DFT results

Calculations on GaNi9Y2 (Cmmm, orthorhombic) with DFT-r2SCAN yield a net magnetization of 0.2 μB per atom. Calculations on monoclinic WO3 (P2_1/c, monoclinic) with r2SCAN+rVV10 yield a net magnetization of 0.0 μB per atom. Calculations on SnBa3O5 (P4/ncc, tetragonal) with DFT-r2SCAN yield a net magnetization of 0.0 μB per atom. With r2SCAN+U+rVV10, we obtain for MnCs2Cl5 (P4/mmm, tetragonal) a net magnetization of 0.0 μB per atom.